With DFT-PBEsol, we obtain for CuMoTiZr [F-43m] (remark: without LO-TO splitting) a top zone-centre optical mode of 237 cm-1.

Calculations on Ca2PF [Pmmn] (+1% (001) biaxial strain) with DFT-HSE06 (remark: without LO-TO splitting) yield a top zone-centre optical mode of 329 cm-1.

With DFT-PBEsol, we obtain for Hf2NSe [P6_3/mmc] (remark: without LO-TO splitting) a top zone-centre optical mode of 535 cm-1.

Calculations on PbAgKF6 [P312] with DFT-r2SCAN (remark: without LO-TO splitting) yield a top zone-centre optical mode of 492 cm-1.

Calculations on MoTiGe [P4/nmm] with PET-OMAD-S (machine-learned potential) (remark: without LO-TO splitting) yield a top zone-centre optical mode of 384 cm-1.

With GFN1-xTB (tight binding), we obtain for CGeSi4 [P3m1] (remark: without LO-TO splitting) a top zone-centre optical mode of 692 cm-1.

Calculations on Ni2Mo [Fd-3m] with DFT-r2SCAN (remark: without LO-TO splitting) yield a top zone-centre optical mode of 427 cm-1.

Calculations on Ga4AlSb5 [I-4] with DFT-r2SCAN (remark: without LO-TO splitting) yield a top zone-centre optical mode of 305 cm-1.

Calculations on AgCdIrH6 [F-43m] (on the lattice of NaCdIrH6) with N12 (remark: without LO-TO splitting) yield a top zone-centre optical mode of 2066 cm-1.

With DFT-r2SCAN, we obtain for IrBa2O4 [I4/mmm] (-0.5% [110] uniaxial strain) (remark: without LO-TO splitting) a top zone-centre optical mode of 559 cm-1.

With DFT-HSE06, we obtain for Al4V2Hf [I4/mmm] (remark: without LO-TO splitting) a top zone-centre optical mode of 418 cm-1.

With DFT-r2SCAN, we obtain for InAl3Se4 [Pm-3m] (uniaxial [110] strain of +1.6%, laterally clamped) (remark: without LO-TO splitting) a top zone-centre optical mode of 180 cm-1.